r2SCAN molecular dynamics gives the recoil ejection of Br from the surface of clean Ge(100)-p(2×2) (buckled dimers) + 4.7 HBr/nm² (outermost Br coordinated to 1 Ge of the surface, one run after a 3.991 eV kick straight out along the normal, lateral cell area 1.28 nm², 0 K) a change in potential energy ΔU at t = 18.39 fs of 0.76 eV, a change in potential energy ΔU at t = 38.19 fs of 1.61 eV, a change in potential energy ΔU at t = 60.19 fs of 2.25 eV, a change in potential energy ΔU at t = 90.99 fs of 2.81 eV and a change in potential energy ΔU at t = 132.79 fs of 3.18 eV.

LC-ωPBE-D3(BJ)/SMD//B3LYP-D4 with no outer waters gives the aqueous conversion of [VO(C6H5O2)2(H2O)2]⁺ (distorted octahedral, singlet, ligand bound by 2 phenolic O and 1 phenolic OH, protonated at coordinated phenolic O and phenolic O) to [VO(C6H5O2)(C6H6O2)(OH)(H2O)2]⁺ (octahedral, singlet, ligand bound by 1 phenolic O and 1 phenolic OH, protonated at coordinated phenolic O and phenolic O ×2) (balanced by liquid water; ligand, in any protonation state: catecholate) (remark: not checked against measurements) a standard free energy change ΔG° at 25 °C of 27.8 kJ mol⁻¹.

DLPNO-CCSD(T)/CBS//B3LYP-D4 plus ωB97M-V/SMD solvation predicts that the aqueous cleavage of the Si-P bond of Si(OH)3-PH2 (a cluster model of phosphorus-doped silicon) by F⁻ (3 additional explicit water molecules, 1 M etchant, associative mechanism) (remark: this method missed its lab check) has a relative free energy of the product complex (PC) at 25 °C, with the sum of the isolated reactants set to zero of -54.4 kJ mol⁻¹.

RPBE//rev-vdW-DF2 gives Rh(C<sub>2</sub>H<sub>4</sub>)<sub>2</sub>(acac) on Rh(211) with 7.9 NH nm⁻² preadsorbed (1.78 nm² cell, acac: acetylacetonate) (remark: the same calculation in rev-vdW-DF2 missed its lab check on clean surfaces) a chemisorption or physisorption energy (negative if bound) of 0.49 eV.